Simulation summary

With r²SCAN+rVV10, we obtain for cubic CdTe(110) on a cubic ZnSe(110) substrate a work of separation of 0.148 J/m², a closest atomic contact across the interface of 2.73 Å and an interfacial dipole of -0.256 eV.
With r²SCAN+rVV10 with HSE06 band edges, we obtain for hexagonal YGa₂(101̄1)/chalcopyrite MgGeAs₂(110) (remark: this method failed a lab check: a barrier's change between two metals on one substrate) an electron injection barrier of 0.464 eV and a hole injection barrier of 1.05 eV.